Computed values

When a Zn atom (bonded to 4 O; 3.94 Å from the defect) at an O vacancy (charge 0; the missing O was bonded to 1 In, 2 Ga and 1 Zn; nearest metals In at 1.2 Å, Ga at 1.7 Å, Ga at 2.3 Å, Zn at 2.6 Å and In at 3.6 Å) in amorphous InGaZnO4 (cooled at 270 K/ps) is calculated with DFT (r2SCAN) (remark: not checked against measurements; a learned potential made the glass; with the core hole its sign may differ), the initial-state zinc 1s core-electron binding energy minus its mean value in the film without defects is -0.15 eV and the Zn 1s BE shift (initial state only, same atom, defective minus pristine) is 0.20 eV.